- the gas-phase protolysis RhH(CO)4 + HBr → RhBr(CO)4 + H2: ωB97X-D3(BJ) Rh-Br distance (new bond in the first product) 2.49 Å, Rh-Br Mayer bond order (new bond in the first product) 0.88, Hirshfeld charge on the Rh in the first product 0.21 e, H-H distance (new bond in the second product) 0.76 Å, H-H Mayer bond order (new bond in the second product) 1.00